Computed values

In6Ga2Bi [C2/m], (010) surface, 7.0 Å film
functional: DFT-PBEsol
work function Φ: 4.00 eV

IrPd3As8 [R-3]
functional: DFT-r2SCAN
a-axis length: 8.472 angstrom
c: 10.48 angstrom
mass density: 8.490 g/cm3
nearest-neighbor distance averaged over all atoms: 2.443 angstrom
closest atom–atom distance: 2.415 angstrom